DFT results

freestanding (100)-oriented tetragonal ZrO2 (P42/nmc) thin film with a thickness of 8 cation layers, 3.6 × 3.6 × 5.2 Å cell setting, -1.5% equibiaxial strain, adsorbate-free by PBEsol on r²SCAN+rVV10 geometries (remark: not checked against measurements; the film left that phase as it relaxed, and what it became depends on the search) → surface excess energy per unit area, averaged over both sides and referenced to the equally strained crystal 1.208 J m⁻², excess energy over the strain-free bulk monoclinic polymorph (P21/c) 427.6 meV per cation, abs(E_vac(top face) − E_vac(bottom face)) 0.00 eV
a free-standing (111) film of 3 cation layers cut from polar orthorhombic (Pca21) Hf0.5Zr0.5O2, polar axis c, Hf and Zr in alternate planes, in-plane lattice relaxed, with areas as cut, bare by r²SCAN on r²SCAN+rVV10 geometries (remark: not checked against measurements; includes the effect of the field from its faces' net charge) → slab energy in excess of the bulk crystal divided by the total area of both surfaces 1.298 J m⁻², energy with respect to the bulk monoclinic (P21/c) phase 667.3 meV per cation
freestanding (001)-oriented tetragonal HfO2 (P42/nmc) thin film with a thickness of 6 cation layers, indexed to lattice parameters 3.6, 3.6 and 5.2 Å, both faces N-substituted, each with 1 × (2 N for 3 O) per 25 Å² cell by r²SCAN+rVV10 (remark: not checked against measurements; the film left that phase as it relaxed, and what it became depends on the search) → surface excess energy per unit area, averaged over the top and bottom surfaces and referenced to the crystal and free NH3 and H2O at 0 K 5.104 J m⁻², E_rel w.r.t. bulk monoclinic P21/c, NH3(g) and H2O(g) at 0 K 1477.5 meV per cation, formation energy from the clean slab per 2 N substituted for 3 O (NH3 consumed, H2O released, negative if exothermic) 5.283 eV, abs(E_vac(top face) − E_vac(bottom face)) 0.00 eV